Simulation summary

r2SCAN-D4//ωB97X-D3(BJ) run on gas-phase dissociative ionization e⁻ + GaMe2(NH3) → GaMe(NH3)⁺ + CH3 + 2 e⁻ (remark: not checked against measurements) finished: 0 K thermochemical threshold energy = 8.17 eV
ωB97M-V//ωB97X-D3(BJ) run on gas-phase ion-pair formation e⁻ + Mo(CO)(PMe3) → Mo(PMe3)⁻ + CO⁺ + e⁻ (remark: not checked against measurements) finished: 0 K thermochemical threshold energy = 15.42 eV